Task: estimate the vdW-DF3-opt1 result for a (110) surface slab of gallium(III) nitride (approximately 8 Å thick, with Sc on the outermost Ga sites).
Answer: VBM depth below vacuum 3.31 eV

Task: estimate the PET-OMat-S (machine-learned potential) result for neutral interstitial H in PtCoRh2La6 (#146) (pure-element reservoirs, 30-atom supercell).
Answer: formation energy -0.57 eV

Q: What does r2SCAN meta-GGA give for Sr2CaTaO6 (C2/m)?
A: The average volume per atom is 14.5 Å³ per atom.

Q: What does MS-B86bl give for a (11-20) slab of In2PAs (#187) (film thickness 5.8 Å)?
A: The work function is 5.01 eV.

Q: What does LDA+U give for FeRaTeO6 (#149)?
A: The theoretical highest occupied to lowest unoccupied eigenvalue gap is 0.000 eV.

Task: estimate the DFT (PBEsol) result for a (001) slab of Ni4S (#114) (film thickness 5.0 Å).
Answer: work function 5.00 eV

Q: What does rev-vdW-DF2 give for a Si-on-Ga substitution (site 5 of 6) in Ga6TeSe2S3 (#156) (x_Si = 5.56%) (remark: doubtful)?
A: The total magnetization of the cell is 0.218 μ_B and the maximum site-projected spin moment is 0.017 μ_B.

Task: estimate the HSE06 hybrid DFT result for the (100) surface of MgLaRhSi2 (I-4m2) (6.2 Å film).
Answer: work function 3.68 eV